First-principles data

Calculations on a surface Ti atom (bonded to 5 N, and to C of the adsorbate; 0.1 Å below the adsorbate-free surface's top heavy atom; one of 2 alike) beside intact adsorbed CoCp(CO)2 on bare TiN(100) surface (coverage = 0.86/nm2) with PBEsol ΔSCF on r2SCAN+rVV10 geometries (remark: its lab check passed, but had no case like this; partly dissociated, with a bond stretched by over 18%; its calibration, in a metal, may not carry over) yield a Ti 2p3/2 binding energy (referenced to the Fermi level, calibrated to one measured line) of 454.83 eV. Calculations on a surface Ti atom (bonded to 7 Si, and to F of the adsorbate; 0.1 Å above the adsorbate-free surface's top heavy atom) beside intact adsorbed MoF6 on pristine (001) facet of C54-type TiSi₂ (coverage = 0.64/nm2) with r2SCAN ΔSCF on r2SCAN+rVV10 geometries (remark: its lab check passed, but had no case like this; the thin slab distorts; the surface is metastable, as it has a lower form; partly dissociated, with a bond stretched by over 18%; its calibration, in a metal, may not carry over; at best metastable, as a reacted form is lower; a bond of the surface opens) yield a Ti 2p3/2 binding energy (referenced to the Fermi level, calibrated to one measured line) of 454.13 eV.